## Hg3ZnSeSTe2 (Amm2)
OFR2 results
energy of mixing from Hg3ZnSe2Te2 and Hg3ZnS2Te2 in the Amm2 structure: -3.472 meV/atom